Calculated properties

CdHg₂SnTe₄ (I4̄); rev-vdW-DF2; conduction-band effective mass: 0.21 mₑ
RbK2ScBr6 (R3); r²SCAN+SOC; enthalpy of formation: -2.09 eV atom⁻¹
In₄N₃Sb (P3m1); BEEF-vdW; V/N: 21.0 Å³ per atom
CsRbAuSb (P21/m), on the lattice of CsRbAgSb; AM05; computed energy gap: 1.02 eV
MgAl₃ (I4/mmm), in the VAl₃ lattice; DFT (LDA); DOS near EF (about ±0.2 eV): 0.343 states/eV per atom; average band velocity magnitude at EF: 12.74 10⁵ m/s
TiPtAl (P6₃/mmc), uniaxial strain ε = +1.2% along [112̄0]; PET-MAD-S 1.6 (machine-learned potential); V/N: 15.3 Å³ per atom
In₃GaN₂As₂ (Amm2); PET-OMAD-S (machine-learned potential); enthalpy of formation: 0.04 eV atom⁻¹
Ca₂PdNiZn (Imm2), +1.5% isotropic strain within the (001) plane; DFT (r2SCAN); min. optical phonon freq. at Γ (imag. as negative): 100.6 cm-1